Calculated properties

At the LDA, by a search for non-collinear orders level, MnFe (R-3m) shows a M_tot (noncollinear) of 0.00 μB per formula unit.

According to r2SCAN+U, by a search for non-collinear orders, Cu9Mg8Fe3Sb4O27 (P321) has a M_tot (noncollinear) of 0.00 μB per formula unit.

According to r2SCAN+U, by a search for non-collinear orders, ScMo3O6 (Ia-3) has a M_tot (noncollinear) of 0.00 μB per formula unit.

At the r2SCAN, by a search for non-collinear orders level, CsFeO2 (P21) shows a M_tot (noncollinear) of 0.00 μB per formula unit.

According to r2SCAN, by a search for non-collinear orders, BaGeIrO6 (P312) has a M_tot (noncollinear) of 0.00 μB per formula unit.

At the r2SCAN+rVV10, by a search for non-collinear orders level, BaHg3Sc2Ru2O12 (Pn-3) shows a M_tot (noncollinear) of 0.00 μB per formula unit.

At the r2SCAN+U, by a search for non-collinear orders level, CaCu2MnTc4O12 (Immm) shows a M_tot (noncollinear) of 2.51 μB per formula unit.

According to r2SCAN+U, by a search for non-collinear orders, Li2CuFeRh4O9 (R3m) has a M_tot (noncollinear) of 0.00 μB per formula unit.

At the r2SCAN, by a search for non-collinear orders level, MnFe2B2 (Cmmm) shows a M_tot (noncollinear) of 6.94 μB per formula unit.

At the r2SCAN, by a search for non-collinear orders level, ZnMn3O4 (I-42m) shows a M_tot (noncollinear) of 0.00 μB per formula unit.

According to r2SCAN+rVV10, by a search for non-collinear orders, CrNbS2 (Pc) has a M_tot (noncollinear) of 0.00 μB per formula unit.

At the r2SCAN, by a search for non-collinear orders level, Mn4IrAl (Amm2) shows a M_tot (noncollinear) of 2.26 μB per formula unit.

According to r2SCAN+U, by a search for non-collinear orders, Li4MnO3 (P63/mmc) has a M_tot (noncollinear) of 0.00 μB per formula unit.

According to r2SCAN+U+rVV10, by a search for non-collinear orders, Fe3O(HPO4)2(OH)3 (Cm) has a M_tot (noncollinear) of 0.00 μB per formula unit.

According to r2SCAN+U, by a search for non-collinear orders, CuCrO2 (R-3m) has a M_tot (noncollinear) of 0.00 μB per formula unit.

According to r2SCAN, by a search for non-collinear orders, MnHfN2 (Pna21) has a M_tot (noncollinear) of 0.00 μB per formula unit.